{"formula": "NaGaTe₂", "sg": "No. 15", "xc": "DFT-r2SCAN", "mean atomic volume [Å³ per atom]": 30.6}
{"formula": "TlPbLaSe₆", "sg": "No. 97", "xc": "DFT-r2SCAN", "density [g/cm^3]": 6.63, "decomposition energy ΔEd (compound minus competing phases) [meV atom⁻¹]": 32, "cohesive energy (E_coh) [eV/atom]": 3.54}
{"formula": "NaTcSi₂O₆", "sg": "No. 15", "xc": "DFT-r2SCAN", "remark": "the magnetic order is undecided", "max. atomic moment [μ_B]": 1.25, "μ0M [T]": 0.21, "magnetic energy difference ΔE = E_other − EFM (lowest-energy other order) [meV per magnetic atom]": 0.0}
{"formula": "CaEuSi₄", "sg": "No. 164", "xc": "DFT-r2SCAN", "incompressibility [GPa]": 63}